First-principles data

HSEsol run on Ti₃VC₃ in Cmcm, Hf(Ti) defect (site 2 of 2), 1 in every 12 substituted finished: DOS within ~0.4 eV of E_F = 0.294 states/eV per atom
r²SCAN run on Nb₄VSi₃ in C2/c, v(V) (q = 0) defect, 32-atom supercell, referenced to the pure elements finished: energy of formation = 3.12 eV
SevenNet-0 (machine-learned potential) run on AgIn6Au5Sn3 in P1, neutral Sn-on-Au antisite (next to 1 Ag, 6 In and 1 Sn), 30-atom cell, from the pure elements finished: energy of formation = 0.72 eV
r2SCAN+SOC run on TiRh₄Al₅ (110) surface in P4/mmm, d_slab = 4.2 Å finished: WF = 4.64 eV
SCAN+rVV10 run on TaMo2SnS8 in P-6m2 finished: DOS within ~0.4 eV of E_F = 0.210 states/eV per atom
PBEsol run on Sr₃Al₃SiGeNbO₁₄ in P3 finished: median photon energy of the optical transitions = 9.795 eV, energy of mixing ΔE_mix (reference states: Sr₃Al₃Ge₂NbO₁₄ and Sr₃Al₃Si₂NbO₁₄, both in space group P321) = 0.291 meV atom⁻¹
PBEsol run on IrGaGe₂ in Cmcm finished: calculated band gap = 0.00 eV
r²SCAN run on Sr₂IrAuIn₄ (010) surface in Amm2, d_slab = 4.5 Å finished: WF = 3.19 eV
PBEsol run on Si2GeSn in Fmm2, Co substituting for Si, 1 in 16 finished: calculated electronic gap between occupied and empty levels = 0.000 eV
v2-sregTM run on ThCr2Si2-type HoFe₂Si₂ in I4/mmm finished: magnetic moment = 0.99 μB per atom
PBEsol run on orthorhombic LaTiO₃, Br(O) defect (4-fold site), 1 in every 24 substituted finished: ΔE_sub = 6.48 eV
HSE06 run on beta-SnB₄O₇, Al(B) defect (site 1 of 2), 1 in every 16 substituted (remark: doubtful: it includes the strain energy of another functional's geometry) finished: ΔE_sub = -0.63 eV
vdW-DF3-opt1 run on Ba₃Au₄ in Immm finished: DOS within ~0.2 eV of E_F = 0.597 states/eV per atom
PET-MAD-S 1.6 (machine-learned potential) run on Ga₂In₈AsP₃Sb₆ in Pm finished: polycrystalline longitudinal sound velocity = 3.898 km/s, aggregate shear-wave velocity V_S = 2.108 km/s, Debye characteristic temperature from elastic data = 224.9 K
HSE06+D3(BJ) run on ordered Sb₂S₀.₅Te₂.₅ in Pm, Bi(Te) defect (site 5 of 5), 10% Bi-doped finished: calculated electronic gap between occupied and empty levels = 0.000 eV
PBEsol run on CaLaPdAu in F4̄3m finished: K_0 = 71 GPa